| Compound | Space group | Method | Calculated bandgap [eV] |
|---|---|---|---|
| CaLaCu₂As₂ | P3̄m1, trigonal | optB88-vdW | 0.00 |
| MgSc₂SeSTe₂ | P1, triclinic | HSE06 hybrid DFT | 2.18 |
| tungsten dinitride (WN₂) | P6̄m2, hexagonal | HSE06 hybrid DFT | 1.66 |
| In₄N₃P | Pm, monoclinic | r²SCAN+SOC | 0.00 |